Calculations on BeO:Zn (16.7 cat%), layered hexagonal structure with the layers fixed flat (stress-free, one quasi-random Be40Zn8O48 cell) with DFT-PBEsol (remark: the same calculation in HSE06 missed its lab check) yield a calculated VBM–CBM gap (counting any defect levels) of 4.0 eV.